Computed values

rhombohedral Co2Fe2Ge in R-3m, #166
functional: r2SCAN
formation energy: -0.13 eV/atom